## monoclinic Ga4Al4AsPSb6 (Cm)
PBEsol results
theoretical VBM–CBM gap: 0.00 eV